Computed values

According to PBEsol ΔSCF on r²SCAN+rVV10 geometries, a C atom (in C3H7O; bonded to 3 H and C; one of 2 alike) of reacted iPrOH (split into C3H7O (on Si) and H (on O)) on dried amorphous SiO2, with strained, exposed Si and 1.4 free OH per nm² (coverage 0.69 per nm²) (remark: not checked against measurements; one small patch, and a learned potential made the glass; the surface is metastable, as it has a lower form; other products may be lower) has a C 1s chemical shift with respect to C bonded to 3 H and C in isopropyl alcohol vapor, averaged over 2 atoms of -0.29 eV.
According to r²SCAN ΔSCF on r²SCAN+rVV10 geometries, a C atom (bonded to 3 H and Si; one of 3 alike) of intact adsorbed SiMe3(NMe2) on hydroxylated monoclinic HfO2 (-111) facet with 2.3 terminal OH and 2.3 μ-OH groups per nm² (adsorbed at an areal density of 0.76/nm²) (remark: not checked against measurements) has a C 1s binding energy shift vs. C bound to 3 H and Si in gas-phase DMATMS of -0.13 eV.
According to r²SCAN ΔSCF on HSE06 geometries, a C atom (bonded to 1 C at 1.55 Å and 3 Si at 1.89 to 1.94 Å; bonded to the added C; 1.3 Å into the 4H-SiC from the interface) at C on Si's site (charge -1; spin moment 1 μB; 2.3 Å into the 4H-SiC from the interface) in a stack of SiO2 on a 4H-SiC(1-100) substrate (remark: atoms' shifts narrowly missed their lab check; one small model of the interface; the mean of any spin-split line) has a C 1s BE shift vs. the same atom without the defect of 0.15 eV.